Simulation summary

1. Cu<sub>2</sub>SnBi (P-6m2): DFT (PBEsol) (remark: doubtful) average Fermi velocity 8.408 10⁵ m/s
2. SnGe3SeSTe2 (Pm, #6): DFT (PBEsol) (remark: doubtful: it includes the strain energy of another functional's geometry) mixing energy relative to SnGe<sub>3</sub>Se<sub>2</sub>Te<sub>2</sub> and SnGe<sub>3</sub>S<sub>2</sub>Te<sub>2</sub> in the Pm structure 1.616 meV per atom
3. ordered Ge<sub>0.25</sub>Si<sub>0.75</sub> (P3m1), neutral Ge vacancy (V<sub>Ge</sub>) (site 3 of 4), 48-atom supercell: DFT (PBE) (remark: doubtful) M<sub>tot</sub> per cell 0.218 μ_B, largest local magnetic moment (spin contribution) 0.026 μ_B
4. Na<sub>3</sub>Ag<sub>2</sub>Cl<sub>5</sub>(010) slab (Immm), 8.3 Å thin film: DFT (r2SCAN) γ<sub>surf</sub> 0.21 J m⁻²